First-principles data

At the GAM level, C₆H₆INO [P2₁] (under 1 GPa) (remark: doubtful) shows a mean electron mass of 4.73 m_e.
According to hybrid DFT (HSE06), β-cristobalite SiO₂ [I4̄2d] (under +6.75% shear between [100] and [001]) has a mean distance to the nearest neighbour of 1.609 Å, a shortest distance from Si to its first shell of neighbours of 1.607 Å and a longest distance from Si to its first shell of neighbours of 1.613 Å.
According to SG4, the Sc-Au-Ag-Cd compound Sc₄AuAg₂Cd [R3̄m] (uniaxial strain ∥ [0001]: +3%) has a computed band gap of 0.0 eV.
At the DFT (r2SCAN) level, BaAgNiAl5 [C2/m] (+0.75% uniaxial strain along [010]) shows a lattice constant a of 8.349 Å, a lattice constant b of 10.29 Å, a lattice constant c of 8.344 Å, a density of 4.661 g/cm³, a mean distance to the nearest neighbour of 2.566 Å and a shortest distance from Ni to its first shell of neighbours of 2.312 Å.
At the DFT-PBEsol level, Th₂NAsO [Cm] shows a mean electron mass of 0.70 m_e.
According to HISS, iron indium tin oxide (FeIn₂SnO₆) [R3̄] (spins antiparallel between neighbouring (101̄0) planes) has a net moment of 0.0 μB/atom.
At the HSE06+D3 level, AsF₃ [Ama2] shows an onset of strong absorption (10 per μm) of 7.258 eV, a reflectance at 589 nm of 3.679 %, a refractive index at 589 nm of 1.475, an extinction coefficient at 589 nm of 0.000, a refractive index at 193 nm of 1.737 and an extinction coefficient at 193 nm of 0.000.
At the MACE-MPA-0 (machine-learned potential) level, magnesium hafnium nitride (MgHf₄N₅) [I4/m] (uniaxial strain ∥ [001]: +0.75%) shows a volume of 11 Å³/atom.
At the hybrid DFT (HSE06) level, Mo₃CAs [Cmcm] ((001) biaxial strain, ε = +1%) shows a volume of 14 Å³/atom.
At the r2SCAN+rVV10 level, rubidium sodium tantalum oxide (RbNaTa₂O₆) [Amm2] shows an energy of formation of -2.9 eV/atom.
At the PBEsol+SOC level, francium manganese antimonide (FrMnSb) [P4/nmm] shows a largest spin moment on one atom of 3.758 μB and a largest orbital moment on one atom, in size of 0.046 μB.
According to hybrid DFT (HSE06), the Er-Au-Zn compound ErAuZn₄ [F4̄3m] has a computed band gap of 0.0 eV.